Simulation summary

At the HSE06 level, monoclinic IrInO₄ [P2/c, no. 13] (remark: doubtful: a missing or small moment may come from starting with too little spin, or none) shows an electronic density of states near the Fermi level (within about 0.4 eV) of 0.175 states/eV per atom.